Simulation summary

When Be6C2N (I4/mmm) is calculated with DFT (r2SCAN), the calculated band gap is 0.00 eV. We ran DFT (r2SCAN) on TlYTe2 (R-3m) and found that its density is 6.51 g/cm³, its energy above competing phases is -58 meV/atom and its cohesive energy is 3.95 eV/atom. Experimentally, TlYTe2 (R-3m) has a density of 6.49 g/cm³ (α-NaFeO2 type, X-ray density). When α-GeS is calculated with r2SCAN+rVV10 (remark: the crystal is unstable), the energy given off on taking up O2 is 5.79 eV per molecule. When AgSiAs (R3m) is calculated with r2SCAN+rVV10, the density is 5.15 g/cm³, the energy above competing phases is 161 meV/atom and the cohesive energy is 3.60 eV/atom. We ran hybrid DFT (HSE06) on IrGe3BAs4 (P1) and found that its calculated least direct gap is 1.78 eV. We ran DFT (r2SCAN) on CaScIr4B4 (F222) and found that its magnetic moment is 0.00 μB per atom. When NiPdPt (Imm2) is calculated with DFT-PBE, the density is 14.10 g/cm³, the energy above competing phases is 45 meV/atom, the cohesive energy is 4.69 eV/atom and the states at Fermi level is 1.60 per eV per atom. When BaP2O6 (Pc) is calculated with DFT (r2SCAN), the magnetic moment is 0.00 μB per atom. When PBr2Cl (P-1) is calculated with r2SCAN+D4, the calculated band gap is 3.16 eV. When NaScTe2 (R-3m) is calculated with r2SCAN+rVV10, the density is 4.72 g/cm³ and the cohesive energy is 4.00 eV/atom. We ran r2SCAN+rVV10 on CsBi (P21/c) and found that its volume is 49.0 Å³ per atom. We ran r2SCAN+rVV10 on ordered K0.5Na0.5AsTeO6 (P-3) and found that its magnetic moment is 0.00 μB per atom. When Pb4SnSe5 (R-3m) is calculated with hybrid DFT (HSE06), the calculated band gap is 0.47 eV. We ran DFT (r2SCAN) on ordered In0.2Al0.8As (P21) and found that its calculated band gap is 1.93 eV. When CsBa2CrTe5 (Amm2) is calculated with r2SCAN+rVV10, the volume is 35.4 Å³ per atom. When Cs2KSb (F-43m) is calculated with HSEsol, the volume is 42.7 Å³ per atom.